{"compound": "Y2Al3Si2 (yttrium aluminum silicide)", "space_group": "#12", "system": "(001) slab, 12.9 Å slab", "method": "mBEEF", "work function [eV]": 3.84}
{"compound": "FeIr2 intermetallic", "space_group": "#12", "system": "(100) slab, 18.6 Å slab", "method": "DFT-PBEsol", "remark": "not the ground state", "work function [eV]": 5.21}
{"compound": "Ni3Si (nickel silicide)", "space_group": "#139", "system": "(100) slab, 7.0 Å slab", "method": "DFT-PBEsol", "work function [eV]": 4.86}
{"compound": "ordered SrMg0.5Zn0.5", "system": "film with its surfaces parallel to the (110) planes, approximately 8 Å thick", "method": "DFT-PBEsol", "work function [eV]": 2.90}
{"compound": "ZrNiAuAl intermetallic", "space_group": "#164", "system": "(10-10) slab, 3.7 Å slab", "method": "hybrid DFT (HSE06)", "work function [eV]": 3.71}
{"compound": "Hf5Te4 (hafnium telluride)", "space_group": "#87", "system": "(110) slab, 22.5 Å slab", "method": "rev-vdW-DF2", "work function [eV]": 3.68}
{"compound": "La2Pt3NiIn2", "space_group": "P3m1", "system": "(11-20) surface, 4.6 Å film", "method": "DFT (r2SCAN)", "work function [eV]": 3.28}
{"compound": "Sc5CoAg4 intermetallic", "space_group": "#123", "system": "(110) slab, 6.9 Å slab", "method": "DFT-PBEsol", "work function [eV]": 3.56}
{"compound": "Sc3Rh2Pt intermetallic", "space_group": "#123", "system": "(101) slab, 9.1 Å slab", "method": "r2SCAN+SOC", "work function [eV]": 3.27}
{"compound": "Co8Ga intermetallic", "space_group": "#139", "system": "(001) slab, 5.2 Å slab", "method": "DFT-PBEsol", "work function [eV]": 4.78}
{"compound": "Zr3RhN", "system": "(110) film, about 9 Å thick (on the ordered crystal's own axes)", "method": "MS0", "work function [eV]": 3.24}
{"compound": "InAu2Sb (indium gold antimonide)", "space_group": "#123", "system": "(110) slab, 11.2 Å slab", "method": "r2SCAN+SOC", "remark": "doubtful", "work function [eV]": 4.46}
{"compound": "GdNiAl", "space_group": "P-62m", "system": "(10-10) surface, 11.8 Å film", "method": "DFT (r2SCAN)", "work function [eV]": 2.98}
{"compound": "L10 PdCd", "system": "(110) slab, 4.2 Å slab", "method": "DFT (r2SCAN)", "work function [eV]": 4.21}
{"compound": "ScAlGe", "space_group": "Cmcm", "system": "(100) surface, 7.9 Å film", "method": "mBEEF", "work function [eV]": 3.93}
{"compound": "IrZnGa intermetallic", "space_group": "#189", "system": "(10-10) slab, 14.4 Å slab", "method": "DFT (r2SCAN)", "work function [eV]": 4.63}
{"compound": "Ag2Cr2SiS6", "space_group": "#12", "system": "(010) slab, 5.1 Å slab", "method": "DFT-PBEsol", "remark": "not the ground state", "work function [eV]": 4.89}
{"compound": "CrIr intermetallic", "space_group": "#123", "system": "(101) slab, 8.6 Å slab", "method": "HISS", "work function [eV]": 5.06}
{"compound": "WSi (tungsten silicide)", "space_group": "#129", "system": "(100) slab, 11.0 Å slab", "method": "hybrid DFT (HSE06)", "work function [eV]": 4.33}
{"compound": "Mg2Pd2In3 intermetallic", "space_group": "#12", "system": "(100) slab, 9.1 Å slab", "method": "DFT (r2SCAN)", "work function [eV]": 3.95}
{"compound": "CaRuCoSi2", "space_group": "I-4m2", "system": "(100) surface, 8.0 Å film", "method": "hybrid DFT (HSE06)", "work function [eV]": 4.18}
{"compound": "Y8RuCu2 intermetallic", "space_group": "#12", "system": "(100) slab, 8.1 Å slab", "method": "hybrid DFT (HSE06)", "work function [eV]": 3.07}
{"compound": "MgZrRh intermetallic", "space_group": "#129", "system": "(100) slab, 16.2 Å slab", "method": "DFT-PBEsol", "work function [eV]": 3.94}
{"compound": "Sc2TeS", "space_group": "P63/mmc", "system": "(11-20) surface, 9.5 Å film", "method": "v2-sregTM", "work function [eV]": 3.38}